(101) surface of α-cristobalite SiO₂ with 4.9 Q³ silanols/nm², band of the antisymmetric Si-C stretch of CH3 bonded to Si (mixed with the motion of the slab's own bonds; rock of CH3 bonded to Si; 2 modes per cell) at the reacting site before the step O-SiMe3* + MoO2Cl2 → O-MoO2Cl* + SiMe3Cl (earlier: SiMe3(NMe2) binds at O-H and loses NMe2 as HNMe2), 1.6 nm² cell; PBEsol (remark: such values missed their lab check in r2SCAN+rVV10; less sure, as it couples to atoms that were held); intensity-weighted centroid of the harmonic frequencies: 671 1/cm